According to r²SCAN, Mn1 Ni6 Pt5 (space group P4/mmm) (-2% (001) biaxial strain) has a volume of 13 Å³ per atom.